DFT results

Task: estimate the r²SCAN result for Ge2 Lu2 O7 [C2/m].
Answer: ΔHf -2.81 eV per atom

Q: What does r²SCAN give for Ra2 Se4 Zr1 [I4/mmm]?
A: The ΔHf is -2.01 eV per atom.

Task: estimate the r2SCAN+rVV10 result for H1 I1 N1 Sc1 [Cmcm].
Answer: ΔHf -1.33 eV per atom

Task: estimate the r²SCAN result for Ti2CuH2 [I4/mmm].
Answer: ΔHf -0.33 eV per atom

Q: What does r2SCAN+rVV10 give for In1 K1 O2 [R3̄m]?
A: The ΔHf is -1.88 eV per atom.

Q: What does r2SCAN+rVV10 give for GaMo3Te3 [P63/m]?
A: The ΔHf is -0.21 eV per atom.

Task: estimate the r²SCAN result for Na1 S4 Sc1 Zn2 [Pmn2₁].
Answer: ΔHf -1.33 eV per atom

Task: estimate the r²SCAN result for ordered Na₀.₅Li₀.₅I [Pmn2₁].
Answer: ΔHf -1.40 eV per atom

Q: What does r²SCAN give for Al1 F6 Mg1 Rb1 [Imma]?
A: The ΔHf is -3.73 eV per atom.

Q: What does r²SCAN give for N4 Nb3 [I4̄m2]?
A: The ΔHf is -1.13 eV per atom.

Q: What does HSE give for RbCaF3 [I4/mcm]?
A: The ΔHf is -3.57 eV per atom.

Q: What does r2SCAN+rVV10 give for Br4 Cs1 H2 Rb1 [C2/m]?
A: The ΔHf is -1.15 eV per atom.